Q: What does r2SCAN give for the titanium-lithium pair (Ti_Hf–Li_i) in monoclinic hafnium oxide (total magnetic moment 1 μB for q = +2 and 0 μB for q = +1) (remark: the same atoms are lower as another defect; one charge would lose its carrier to a band; such values missed their lab check)?
A: The effective phonon energy (charge +2, along the +2/+1 configuration coordinate) is 22 meV, the relaxation energy (charge +1, from the geometry of charge +2) is 0.96 eV, the Huang Rhys factor (charge +1, from the geometry of charge +2) is 29, the effective phonon energy (charge +1, along the +2/+1 configuration coordinate) is 27 meV and the emission width at 0 K (electron capture at charge +2) is 0.49 eV.